{"formula": "reaction Rh(acac)(CO)2* → Rh(CH3C(O)CHC(CH2)O)(CO)2* + H* on Rh(211) precovered with 1.7 acac per nm²", "case": "1.78 nm² cell, acac: acetylacetonate", "xc": "harmonic transition-state theory on r²SCAN+rVV10//rev-vdW-DF2", "remark": "the same calculation in rev-vdW-DF2 missed its lab check on clean surfaces' barriers; any barrier to entering the layer is left out; the slab's lower magnetic state isn't used; may be too fast, as any rise to the separated fragments isn't counted", "log10 of the reactive sticking coefficient at 300 °C, neglecting site blocking by the layer": 0.0}
{"formula": "CH3CH(CH3)OH(ads) → CH3CH(CH3)O(ads) + H(ads) on Mo(110) at a Cl precoverage of 8.0 nm⁻²", "case": "cell cross-section 1.12 nm^2", "xc": "harmonic transition-state theory on RPBE//rev-vdW-DF2", "remark": "any barrier to entering the layer is left out; may be too fast, as any rise to the separated fragments isn't counted", "log10 of the reactive sticking coefficient at 300 °C, neglecting site blocking by the layer": -18.5}
{"formula": "CH3OH(ads) → CH3O(ads) + H(ads) on Ru(0001) at an O precoverage of 5.9 nm⁻²", "case": "cell cross-section 1.02 nm^2", "xc": "harmonic transition-state theory on RPBE//rev-vdW-DF2", "remark": "any barrier to entering the layer is left out", "log10 of the reactive sticking coefficient at 300 °C, neglecting site blocking by the layer": -9.7}